Calculated properties

| formula | space group | system | theory | remark | result |
|---|---|---|---|---|---|
| rhombohedral Cd6Hg2SeSTe6 | R3m | - | PET-MAD-S 1.6 (machine-learned potential) | - | elastic constant C44 10.95 GPa; highest zone-centre vibration of the computed cell 231.9 cm⁻¹; energy of mixing from Cd3HgSeTe3 and Cd3HgSTe3 in the R3m structure 0.834 meV/atom; Poisson's ratio (Hill average) 0.353; longitudinal speed of sound in a polycrystal 3.082 km/s; transverse speed of sound in a polycrystal 1.470 km/s |
| orthorhombic HfSnO4 | Cmmm | (010) surface plane, t_film = 13.6 Å | DFT-LDA | - | ionization energy 7.6 eV |
| monoclinic WMoSe2Te2 | Pm | - | PBE+D3(BJ) | - | formation energy -0.3 eV/atom |
| orthorhombic Hf3Ge3N8 | Imm2 | neutral N-site vacancy (V_N) (next to 3 Ge and 1 Hf), 28-atom host supercell, chemical potentials taken from the elemental phases | DFT (PBE) | doubtful: it includes the strain energy of another functional's geometry | formation energy 1.5 eV |